DFT results

r2SCAN molecular dynamics predicts that the recoil ejection of MoCl2 from the surface of surface obtained by adding 4.8 Cl atoms per nm² to bare Mo(110) (kick along the outward normal to the group MoCl2 as a whole with ligands that it shared with its neighbours, which has 10 Mo-Mo and 4 Cl-Mo bonds to the surface and whose Mo lies 1.82 Å below the highest atom, 0.84 nm² cell at 0 K, one trajectory after a recoil of 9.885 eV) has a magnetic moment within the MoCl2's atomic spheres (at 16.05 fs) of 0.00 μB, a magnetic moment within the MoCl2's atomic spheres (at 33.48 fs) of 1.65 μB, a magnetic moment within the MoCl2's atomic spheres (at 55.82 fs) of 2.76 μB, a magnetic moment within the MoCl2's atomic spheres (at 77.63 fs) of 2.68 μB, a magnetic moment within the MoCl2's atomic spheres (at 108.65 fs) of 3.06 μB and a magnetic moment within the MoCl2's atomic spheres (at 148.84 fs) of 3.22 μB.